Simulation summary

CuMoN$_{2}$ [P6$_{3}$/mmc, no. 194] by WC → density of states within about 0.2 eV of the Fermi energy 0.941 states/eV per atom, largest atomic spin magnetic moment 0.000 Bohr magnetons
HfWCN [P3m1, no. 156], +0.5% uniaxial strain parallel to [0001] by PBEsol → average strain perpendicular to the loading direction -0.081 %
Ni$_{2}$OSe [R$\bar{3}$m, no. 166] by revPBE → calculated band gap E$_{g}$ 0.00 eV
NaSrVO4 [Pnma] by PBE+U → largest atomic spin magnetic moment 0.000 Bohr magnetons
Ga$_{3}$AlB$_{2}$N$_{6}$ [Cm, no. 8] by PBEsol → conduction-band effective mass 0.38 m0
Sr2BiTaO6 [Pmm2], at 6 GPa by PBEsol → longest Sr bond length in the first coordination shell 3.043 angstrom, volumetric change -7.729 %
PbRuO$_{3}$ [Pm$\bar{3}$m, no. 221], constrained to the BaRuO$_{3}$ lattice by PET-OMat-S (machine-learned potential) → Voigt–Reuss–Hill shear modulus 45.42 GPa, aggregate Young's modulus Y (VRH) 122.2 GPa, elastic stiffness c11 184.6 GPa, elastic stiffness c12 105.4 GPa, elastic stiffness c44 49.80 GPa
Li$_{2}$NbBiO$_{6}$ [R3, no. 146], +2% uniaxial deformation along [0001], cell otherwise fixed by LDA → calculated lowest direct band-gap energy E$_{dir}$ 1.670 eV